- Hf-Mn-Ir compound HfMnIr₂ [Fm-3m], neutral manganese antisite on the iridium site (Mn(Ir)), simulation box of 32 atoms: r²SCAN average outward displacement of the defect's nearest neighbors 0.032 Å, max. displacement of host atoms 0.043 Å
- Mg-Y-Cu-Ga compound Mg₃Y₃Cu₂Ga [P31m], neutral gallium antisite on the yttrium site (Ga(Y)), simulation box of 27 atoms: r²SCAN average outward displacement of the defect's nearest neighbors -0.071 Å, max. displacement of host atoms 0.429 Å
- InAlSe₂ (indium aluminum selenide) [R3m], neutral selenium-site vacancy (V(Se)) (site 2 of 2), simulation box of 28 atoms: GGA-PBEsol average outward displacement of the defect's nearest neighbors 0.252 Å, max. displacement of host atoms 0.372 Å
- ScHfAl4 [F-43m], neutral Hf vacancy, 48-atom cell: r²SCAN average outward displacement of the defect's nearest neighbors 0.021 Å, max. displacement of host atoms 0.079 Å
- Fe-Ir compound FeIr₅ [Cmmm], neutral iridium-site vacancy (V(Ir)) (site 1 of 3), simulation box of 48 atoms: r²SCAN average outward displacement of the defect's nearest neighbors -0.026 Å, max. displacement of host atoms 0.065 Å
- TaIrCo6 [P4/mmm], neutral Ta-on-Ir antisite, 32-atom cell: r²SCAN average outward displacement of the defect's nearest neighbors 0.030 Å, max. displacement of host atoms 0.076 Å
- NbWV₂S₈ (niobium tungsten vanadium sulfide) [P3m1], neutral sulfur-site vacancy (v(S)) (site 6 of 8), simulation box of 36 atoms: r2SCAN+D3(BJ) average outward displacement of the defect's nearest neighbors 0.346 Å, max. displacement of host atoms 1.467 Å
- stillwellite-type BaBAsO₅, neutral oxygen-site vacancy (V(O)) (next to 1 As), simulation box of 24 atoms: HSE average outward displacement of the defect's nearest neighbors -0.197 Å, max. displacement of host atoms 0.269 Å
- SrGeV₂O₈ [P-3], neutral germanium antisite on the vanadium site (Ge(V)), simulation box of 36 atoms: r²SCAN average outward displacement of the defect's nearest neighbors 0.026 Å, max. displacement of host atoms 0.077 Å
- Zr₃W₃Al₂C₄ (zirconium tungsten aluminum carbide) [P-3m1], neutral carbon antisite on the aluminum site (C(Al)), simulation box of 48 atoms: r²SCAN average outward displacement of the defect's nearest neighbors -0.032 Å, max. displacement of host atoms 0.133 Å
- V3W [Fm-3m], neutral W vacancy, 32-atom cell: r²SCAN average outward displacement of the defect's nearest neighbors -0.141 Å, max. displacement of host atoms 0.141 Å
- La8PtGe5 [I-4], neutral Ge vacancy (site 2 of 2), 28-atom cell: r²SCAN average outward displacement of the defect's nearest neighbors 0.065 Å, max. displacement of host atoms 0.224 Å
- GaAl₆As₇ (gallium aluminum arsenide) [I-4m2], neutral arsenic-site vacancy (V(As)) (site 4 of 4), simulation box of 28 atoms: r²SCAN average outward displacement of the defect's nearest neighbors -0.143 Å, max. displacement of host atoms 0.896 Å
- TiRu6Al5 [I4/mmm], neutral Ti-on-Al antisite (site 1 of 3), 24-atom cell: r²SCAN average outward displacement of the defect's nearest neighbors 0.007 Å, max. displacement of host atoms 0.025 Å
- Sc₃ZrO (scandium zirconium oxide) [Pm-3m], neutral zirconium-site vacancy (V(Zr)), simulation box of 40 atoms: r²SCAN average outward displacement of the defect's nearest neighbors 0.038 Å, max. displacement of host atoms 0.099 Å
- Cd₇Se₂Te₅ [R3m], neutral cadmium-site vacancy (V(Cd)) (site 1 of 7), simulation box of 42 atoms: r²SCAN average outward displacement of the defect's nearest neighbors -0.258 Å, max. displacement of host atoms 0.285 Å
- Ti-Cu compound TiCu₅ [F-43m], neutral titanium antisite on the copper site (Ti(Cu)) (16-fold site), simulation box of 24 atoms: r²SCAN average outward displacement of the defect's nearest neighbors 0.010 Å, max. displacement of host atoms 0.045 Å
- Cs₂ZnSi (cesium zinc silicide) [Cmcm], neutral silicon-site vacancy (V(Si)), simulation box of 32 atoms: r²SCAN average outward displacement of the defect's nearest neighbors -0.231 Å, max. displacement of host atoms 0.464 Å
- Rh₅PdSe₈ (rhodium palladium selenide) [I-4m2], neutral selenium antisite on the rhodium site (Se(Rh)) (6-fold site), simulation box of 28 atoms: r²SCAN average outward displacement of the defect's nearest neighbors 0.120 Å, max. displacement of host atoms 0.150 Å
- Cs₄SSe [R-3m], neutral selenium antisite on the sulfur site (Se(S)), simulation box of 24 atoms: r²SCAN average outward displacement of the defect's nearest neighbors 0.059 Å, max. displacement of host atoms 0.064 Å
- SrLaPt2P2 [P63/mmc], neutral La-on-Pt antisite, 48-atom cell: r²SCAN average outward displacement of the defect's nearest neighbors 0.124 Å, max. displacement of host atoms 0.387 Å
- Ca₃MnNiO₆ (calcium manganese nickel oxide) [R-3c], neutral manganese antisite on the nickel site (Mn(Ni)), simulation box of 44 atoms: r²SCAN (remark: not the ground state) average outward displacement of the defect's nearest neighbors 0.045 Å, max. displacement of host atoms 0.092 Å
- PbHfO₃ (lead hafnate) [R3m], neutral oxygen-site vacancy (V(O)), simulation box of 35 atoms: r²SCAN average outward displacement of the defect's nearest neighbors 0.174 Å, max. displacement of host atoms 0.421 Å
- Zr₄C₂SbAs [P-6m2], neutral zirconium antisite on the arsenic site (Zr(As)), simulation box of 32 atoms: r²SCAN average outward displacement of the defect's nearest neighbors 0.134 Å, max. displacement of host atoms 0.237 Å